Simulation summary

* tetragonal K2HgGeSe4 (No. 121), I(Se) defect, site fraction 1/16: LDA (remark: doubtful: it includes the strain energy of another functional's geometry) ΔE_sub 0.09 eV
* monoclinic GaTaO4 (gallium tantalate) (No. 12), (1 1 0) surface plane, film thickness 10.8 Å: PBEsol conduction band minimum below the vacuum level 3.36 eV
* orthorhombic Sc2S3 (scandium(III) sulfide) (No. 70), Mo(Sc) defect (site 1 of 2), site fraction 1/16: PBEsol computed energy of the lowest unoccupied state relative to the highest occupied state 0.029 eV
* trigonal Ba3Ru2NiO9 (No. 164), Fe(Ru) defect, site fraction 1/4: r2SCAN (remark: not the ground state) net spin magnetization integrated over the cell 16 Bohr magnetons, largest atomic spin magnetic moment 2.735 Bohr magnetons
* orthorhombic BiSF (No. 62): r²SCAN+D3(BJ) (remark: doubtful) directionally averaged hole effective mass (harmonic mean) 0.626 m_e
* monoclinic In7AlAs5Sb3 (No. 6), In(As)× defect (site 3 of 5), 32-atom supercell: PBEsol (remark: doubtful) net spin magnetization integrated over the cell 0.294 Bohr magnetons, largest atomic spin magnetic moment 0.035 Bohr magnetons
* hexagonal MgScGa(10-10) slab (No. 194), film thickness 8.2 Å: SCAN+rVV10 near-Fermi-level density of states (DOS, window half-width ≈ 0.2 eV) 1.000 states/eV per atom
* hexagonal NaGeSb(10-10) slab (No. 186), film thickness 3.5 Å: HSE06 ionization energy 4.90 eV
* trigonal La3Au2Ag3 (No. 157), Pd(Au) defect, site fraction 1/6: HSEsol near-Fermi-level density of states (DOS, window half-width ≈ 0.4 eV) 0.606 states/eV per atom
* rhombohedral ZrNb2N3 (No. 155), Zr(Nb)× defect (site 2 of 2), 48-atom supercell: SCAN+rVV10 near-Fermi-level density of states (DOS, window half-width ≈ 0.4 eV) 0.327 states/eV per atom
* monoclinic Pt5NiGeSi2 (No. 8): PBEsol lattice constant a 6.475 angstrom, b-axis lattice constant 11.50 angstrom, lattice constant c 3.452 angstrom
* cubic LiTaRuSi(1 1 0) slab (No. 216), film thickness 6.4 Å: r2SCAN work function Φ 3.57 eV
* tetragonal Zr5RuCo4(1 1 0) slab (No. 123), film thickness 9.0 Å: r²SCAN+rVV10 magnetization M 0.22 μB per atom
* hexagonal Cu6ZnGa (No. 187), Li(Ga) defect, site fraction 1/6: r2SCAN near-Fermi-level density of states (DOS, window half-width ≈ 0.4 eV) 0.283 states/eV per atom
* tetragonal ScVPd14 (No. 123), v(Pd)× defect (site 4 of 5), 32-atom supercell, referenced to the pure elements: r2SCAN formation energy E_f 1.42 eV
* orthorhombic HgZn4Te5(1 0 0) slab (No. 44), film thickness 4.3 Å: HSE06 average nearest-neighbor distance 2.599 angstrom, z_max − z_min of the slab's atomic positions 2.837 angstrom, shortest interatomic distance d_min 2.578 angstrom